Computed values

| Formula | Symmetry | Functional | Mass density [g/cm3] | Signed distance to the hull of all other phases (positive above) [meV/atom] | Density of states at the Fermi level [per eV per atom] |
|---|---|---|---|---|---|
| SrFeAlTiN2 | P21/m | DFT (PBEsol) | 4.81 | 166 | 0.28 |